First-principles data

Ti<sub>2</sub>InSi in P4/mmm, No. 123 was studied in DFT-r2SCAN, where its density of states within about 0.2 eV of the Fermi energy equals 0.492 states/eV per atom, its avg. Fermi velocity v<sub>F</sub> equals 3.633 10⁵ m/s, its VRH shear modulus G equals 51.99 GPa, its Young's modulus E in the Hill approximation equals 136.3 GPa, its C<sub>11</sub> equals 221.7 GPa and its C<sub>12</sub> equals 63.94 GPa.

CaPt<sub>2</sub>Au<sub>4</sub> in I4/mmm, No. 139 (+1.2% uniaxial strain along [110]) was studied in DFT-r2SCAN, where its volume equals 18.6 Å^3/atom.